Calculated properties

strontium-doped Hf0.5Zr0.5O2 in the polar Pca2_1 phase, Sr on 6.25% of cation sites with compensating V_O on 3.12% of O sites, (001) epitaxial film, biaxial strain of +2%, alloy modelled by one Hf15Zr15Sr2O62 SQS, spatially uniform switching by oxygen transit through the metal planes, via Pbcm by r2SCAN+rVV10 => average anion displacement during polarization switching, measured against the cations 0.712 Å, effective charge of an anion over its travel -2.06 e
aluminum-doped Hf0.25Zr0.75O2 in the polar Pca2_1 phase, Al on 6.25% of cation sites with compensating V_O on 1.56% of O sites, unstressed, a single quasi-random Zr23Hf7Al2O63 supercell, uniform P reversal in which polar and spacer layers trade places by r2SCAN+rVV10 => average anion displacement during polarization switching, measured against the cations 0.431 Å, effective charge of an anion over its travel -1.97 e
calcium-doped Hf0.5Zr0.5O2 in the polar Pca2_1 phase, Ca on 6.25% of cation sites with compensating V_O on 3.12% of O sites, (111) epitaxial film, biaxial strain of -2%, alloy modelled by one Hf15Zr15Ca2O62 SQS, spatially uniform switching where the spacer layers turn polar and the polar layers turn into spacers by r2SCAN+rVV10 => average anion displacement during polarization switching, measured against the cations 0.532 Å, effective charge of an anion over its travel -1.98 e
polar orthorhombic (Pca21) Hf0.5Zr0.5O2 with Ba on 3.12% of the cation sites and Ta on 6.25% of the cation sites, stress-free, one quasi-random Zr15Hf14Ta2BaO64 cell, uniform polarization reversal through the tetragonal structure by r2SCAN+rVV10 => average anion displacement during polarization switching, measured against the cations 0.583 Å, effective charge of an anion over its travel -1.96 e
O-deficient orthorhombic Pca2_1 HfO2 with uncompensated vacancies on 3.12% of the O sites, (111) film, 0% biaxial strain, Hf32O62 supercell, uniform switching with O crossing the cation planes via Pbcm by r2SCAN+rVV10 => average anion displacement during polarization switching, measured against the cations 0.692 Å, effective charge of an anion over its travel -2.05 e
polar orthorhombic (Pca21) HfO2 with Si on 3.12% of the cation sites and Sn on 3.12% of the cation sites, stress-free, one quasi-random Hf30SiSnO64 cell, uniform polarization reversal through the tetragonal structure by r2SCAN+rVV10 (remark: the tetragonal structure is distorted) => average anion displacement during polarization switching, measured against the cations 0.523 Å, effective charge of an anion over its travel -1.93 e
polar orthorhombic (Pca21) HfO2 with Se on 1.56% of the anion sites, stress-free, Hf32O63Se cell, uniform polarization reversal with the polar and spacer layers swapping roles by r2SCAN+rVV10 => average anion displacement during polarization switching, measured against the cations 0.565 Å, effective charge of an anion over its travel -1.94 e
wurtzite AlN alloyed with Ca and Zr at 8.33% and 8.33% of the cation sites, respectively, (0001) film, -1% biaxial strain, Al40Ca4Zr4N48 SQS cell, homogeneous polarization switching via the h-BN-like structure by r2SCAN+rVV10 => average anion displacement during polarization switching, measured against the cations 1.190 Å, effective charge of an anion over its travel -2.97 e
polar orthorhombic (Pca21) ZrO2 with Sn on 6.25% of the cation sites, (001) film at +2% biaxial strain, one quasi-random Zr30Sn2O64 cell, uniform polarization reversal through the tetragonal structure by r2SCAN+rVV10 (remark: the tetragonal structure is no minimum here, so the path may pass by others) => average anion displacement during polarization switching, measured against the cations 0.485 Å, effective charge of an anion over its travel -1.87 e
polar orthorhombic (Pca21) HfO2 with Ti on 12.5% of the cation sites, ε = -2% (biaxial), (111) film, Hf28Ti4O64 SQS supercell, uniform P reversal along the tetragonal-mediated path by r2SCAN+rVV10 (remark: the tetragonal structure is distorted) => average anion displacement during polarization switching, measured against the cations 0.600 Å, effective charge of an anion over its travel -1.97 e
polar orthorhombic (Pca21) ZrO2 with Ce on 12.5% of the cation sites, (001) epitaxial film, biaxial strain of +2%, alloy modelled by one Zr28Ce4O64 SQS, spatially uniform switching where the spacer layers turn polar and the polar layers turn into spacers by r2SCAN+rVV10 => average anion displacement during polarization switching, measured against the cations 0.483 Å, effective charge of an anion over its travel -1.86 e
Y- and Mo-codoped o-Hf0.5Zr0.5O2 (Pca2₁), Y at 12.5% and Mo at 6.25% of the cation sublattice, cell relaxed to zero stress, single Hf13Zr13Y4Mo2O64 SQS, all units switched together via the tetragonal structure by r2SCAN+rVV10 (remark: the tetragonal structure is distorted) => average anion displacement during polarization switching, measured against the cations 0.527 Å, effective charge of an anion over its travel -1.95 e